{"compound": "GaSb₁₋ₓPₓ (x = 0.244)", "space_group": "F4̄3m, #216", "system": "random mixed crystal", "method": "HSE06", "computed SOC-corrected band gap [eV]": 0.86, "computed bowing constant of the band gap [eV]": 1.81}
{"compound": "MgHf2O5", "space_group": "Cmcm", "system": "interstitial H", "method": "DD-RSH-CAM", "(+/-) thermodynamic transition level above the valence band edge [eV]": 5.60, "(+/-) thermodynamic transition level below the conduction band edge [eV]": 2.47}